First-principles data

Within OFR2, Cr3 Ti1 (Immm, No. 71) is found to have a mean atomic volume of 12.2 Å³/atom.
Within N12, Bi1 I2 P1 S2 (Pm, No. 6) (remark: doubtful) is found to have a hole eff. mass (directional harmonic avg.) of 0.983 m0.
HfNb5 (Cmmm) was studied in PET-OMat-S (machine-learned potential), where its mean atomic volume equals 18.9 Å³/atom.
Within PET-OMat-S (machine-learned potential), Hf1 O10 Ta2 W1 (P4mm, No. 99) (remark: without LO-TO splitting) is found to have a highest-frequency Γ mode without LO–TO splitting of 992 cm⁻¹.
Ruddlesden-Popper dibarium stannate (+1.5% [100] uniaxial strain) was studied in GW (G₀W₀@HSE06), where its calculated Eg^dir equals 5.288 eV.
Within DFT (r2SCAN), W3VC2Si2 (P3m1) is found to have a formation energy from the elements of -0.09 eV atom⁻¹.
Within mBJ, ordered AgGaSe0.5S0.5Te (P1, No. 1) is found to have a hole eff. mass (directional harmonic avg.) of 0.401 m0.
Ag2 Ca2 F2 Se1 Te1 (P4mm, No. 99) was studied in hybrid DFT (HSE06), where its min. optical phonon freq. at Γ (imag. as negative) equals 49.64 cm⁻¹.
Within DFT (r2SCAN), Ag5 Pd1 (Cmmm, No. 65) is found to have a min. optical phonon freq. at Γ (imag. as negative) of 96.47 cm⁻¹.
Fr2RbK3H6 (Cm) was studied in DFT (r2SCAN) (remark: doubtful), where its electron effective mass equals 0.45 m0.
Within r2SCAN+rVV10, Cd3Zn4Te7 (R3m) is found to have an electron effective mass of 0.10 m0.
Within optB88-vdW, Ta2Nb3W (Cm) (remark: doubtful: it includes the strain energy of another functional's geometry) is found to have a formation energy from the elements of -0.02 eV atom⁻¹.